DFT results

PET-OMat-S (machine-learned potential) gives Mn5Si (space group P-62m) an elastic tensor component C44 of 59.43 GPa, a Voigt-Reuss-Hill Poisson ratio ν_VRH of 0.304, a polycrystalline P-wave velocity of 5.430 km/s, a polycrystalline shear wave velocity of 2.880 km/s and a ΘD (elastic) of 430.8 K. DFT-PBEsol gives Cd substituting for In (site 1 of 2) in InBP2 (space group P3m1) (1 in 8) a ΔE_sub of -0.18 eV. MACE-MPA-0 (machine-learned potential) predicts that the Ti2MoAu (110) surface (space group P4/mmm) (6.8 Å thin film) has a surface formation energy of 1.86 J/m². DFT-r2SCAN gives Hf4NbZn5 (space group P4/mmm) an atomic volume of 17.3 Å³/atom. DFT-r2SCAN gives Ru substituting for Ge in chalcopyrite cadmium germanium arsenide (1 in every 8 substituted) a lattice parameter along the a axis of 5.969 Å, a c lattice constant of 11.27 Å, a mean dopant-site bond length (CN = 4) of 2.351 Å and a change in average atomic volume of -0.579 %. HSE06+D3(BJ) predicts that Hf3TaS2Te5Se (space group Pm) has a ΔHf of -1.08 eV per atom. HISS gives the Rb2CaZn2Se4 (010) surface (space group C2/m) (6.2 Å thin film) an ionization energy of 4.26 eV. TPSSh predicts that Ag4Bi2Sb2TeSe7 (space group P1) (middle pair) (remark: doubtful: it includes the strain energy of another functional's geometry) has an energy change ΔE on forming the pair from isolated defects of 0.016 eV.